DFT results

Q: What does DFT (r2SCAN) give for a Zn atom (bonded to 4 O; 3.17 Å from the defect) at an O vacancy (charge +2; the missing O was bonded to 1 In and 3 Zn; nearest metals In at 2.0 Å, Zn at 2.0 Å, Zn at 2.3 Å, Zn at 3.1 Å and Zn at 3.2 Å) in low-density amorphous InGaZnO₄ (4.75 g/cm³) (remark: such values missed their lab check; a learned potential made the glass)?
A: The ⁶⁷Zn C_Q is 35.1 MHz and the η (EFG) is 0.26.

Task: estimate the r2SCAN ΔSCF result for a nearest-neighbor C_Si–Hᵢ pair in 4H-silicon carbide (4H polytype, charge +1, on the Si site with 4 C at 1.88 to 1.89 Å, atom: C with 3 C at 1.53 to 1.54 Å, part of the defect) (remark: such values missed their lab check; less sure, as charge may have moved towards the hole).
Answer: C 1s XPS chemical shift vs. the mean of all carbon sites in the defect-free crystal 3.84 eV and core-hole screening component of the C 1s XPS chemical shift with respect to the mean over carbon sites in the defect-free crystal -0.60 eV

Task: estimate the r2SCAN+rVV10 result for tetrakis(dimethylamido)hafnium adsorbed on a full inhibitor layer of ethanol (bound by EtOH + OH* → C2H5O* + H2O; 5.6 per nm²) on Cu native-oxide surrogate, Cu₂O(100) with 5.6 bridging OH per square nanometer (in-plane cell area 1.43 nm²) (remark: not checked against measurements).
Answer: adsorption energy of the intact molecule, negative when bound -0.59 eV

Q: What does CCSD(T)//ωB97X-D3(BJ) give for the reaction SiOBr(g) + e⁻ → SiO(g) + Br⁻(g) (remark: not checked against measurements)?
A: The minimum energy thermochemically required for the reaction at 0 K is -2.15 eV.